Simulation summary

ωB97M-V//ωB97X-D3(BJ) gives the SiF + H channel of gas-phase SiHF dissociation (remark: not checked against measurements) a bond dissociation energy at 0 K of 3.18 eV.
r2SCAN-D4//ωB97X-D3(BJ) gives the loss of NH2 from AlH(NH2) to give AlH in the gas phase (remark: not checked against measurements) a bond dissociation energy at 0 K of 3.26 eV.
CCSD(T)//ωB97X-D3(BJ) gives the gas-phase dissociation InH2(OMe) → InH2 + OCH3 (remark: not checked against measurements) a bond dissociation energy at 0 K of 3.42 eV.
B2GP-PLYP-D3(BJ)//ωB97X-D3(BJ) gives the gas-phase dissociation HfCl2(OMe)2 → HfCl(OMe)2 + Cl (remark: not checked against measurements) a bond dissociation energy at 0 K of 5.36 eV.
B2GP-PLYP-D3(BJ)//ωB97X-D3(BJ) gives the SiHI + H channel of gas-phase SiH2I dissociation (remark: not checked against measurements) a bond dissociation energy at 0 K of 2.50 eV.
B2GP-PLYP-D3(BJ)//ωB97X-D3(BJ) gives the gas-phase dissociation GeMe2I → GeMeI + CH3 (remark: not checked against measurements) a bond dissociation energy at 0 K of 1.73 eV.
ωB97M-V//ωB97X-D3(BJ) predicts that the gas-phase dissociation SiH3I → SiH2I + H (remark: not checked against measurements) has a bond dissociation energy at 0 K of 3.83 eV.
r2SCAN-D4//ωB97X-D3(BJ) gives the gas-phase dissociation W(C2Me2)(CO)4 → W(CO)4 + MeC≡CMe (C2Me2: 2-butyne) (remark: not checked against measurements) a bond dissociation energy at 0 K of 2.48 eV.
B2GP-PLYP-D3(BJ)//ωB97X-D3(BJ) predicts that the gas-phase dissociation Ti(tBu)Cl3 → TiCl3 + tBu (remark: not checked against measurements) has a bond dissociation energy at 0 K of 2.19 eV.
ωB97M-V//ωB97X-D3(BJ) gives the C2H5 + I channel of gas-phase C2H5I dissociation (parent molecule: iodoethane) (remark: not checked against measurements) a bond dissociation energy at 0 K of 2.28 eV.
r2SCAN-D4//ωB97X-D3(BJ) gives the gas-phase dissociation TaFCl2 → TaFCl + Cl (remark: not checked against measurements; a ground state's spin is unsure) a bond dissociation energy at 0 K of 4.95 eV.
B2GP-PLYP-D3(BJ)//ωB97X-D3(BJ) gives the MoOCl2(AsH3) + O channel of gas-phase MoO2Cl2(AsH3) dissociation (remark: not checked against measurements; a ground state's spin is unsure) a bond dissociation energy at 0 K of 5.90 eV.
ωB97M-V//ωB97X-D3(BJ) gives the gas-phase dissociation MgMe(OH) → Mg(OH) + CH3 (remark: not checked against measurements) a bond dissociation energy at 0 K of 2.85 eV.
r2SCAN-D4//ωB97X-D3(BJ) predicts that the loss of OH from CuCl(OH) to give CuCl in the gas phase (remark: not checked against measurements; the double hybrid and the other functionals disagree) has a bond dissociation energy at 0 K of 3.04 eV.
r2SCAN-D4//ωB97X-D3(BJ) predicts that the loss of OH from AlCl2(OH) to give AlCl2 in the gas phase (remark: not checked against measurements) has a bond dissociation energy at 0 K of 5.22 eV.
r2SCAN-D4//ωB97X-D3(BJ) gives the gas-phase dissociation P(tBu) → P + tBu (remark: not checked against measurements) a bond dissociation energy at 0 K of 2.26 eV.